Computed values

At the r²SCAN+rVV10 level, the band of the bend of OH bonded to Si (mixed with the motion of the slab's own bonds; the 3rd highest in wavenumber of 3 such; one mode per cell) at the reacting site after the step O-H* + HfCp(NMe2)3 → O-Hf(C5H5)(NMe2)2* + HNMe2 on SiO$_2$(101) (α-cristobalite, 4.9 single silanols/nm²) (cell area 1.6 nm²) (remark: not checked against measurements; the product may have lower forms) shows an absolute IR intensity A per cell (E-field perpendicular to the surface) of 1.7 km/mol.